Simulation summary

Within rev-vdW-DF2, SiH3SiHSiH3 adsorbed on Si-terminated TaSi2(10-12) precovered with 7.9 Br per nm² (1.53 nm² cell) (remark: the surface itself rearranges; an adsorbed state may be short-lived; the layer has a lower arrangement that the search missed; may include a further rebuilding of the surface) is found to have a shortest Si_ads–Si_surf distance of 2.44 Å, a r_max(Si–H), adsorbate-internal bonds of 1.50 Å and a length of the Si–Si bond in the adsorbed state of 2.35 Å.

Within rev-vdW-DF2, SiH3SiH2 adsorbed on Si-terminated tetragonal WSi2(112) precovered with 9.6 Si per nm² (1.24 nm² cell) (remark: the surface itself rearranges) is found to have a shortest Si_ads–Si_surf distance of 2.37 Å, a r_max(Si–H), adsorbate-internal bonds of 1.50 Å and a length of the Si–Si bond in the adsorbed state of 2.35 Å.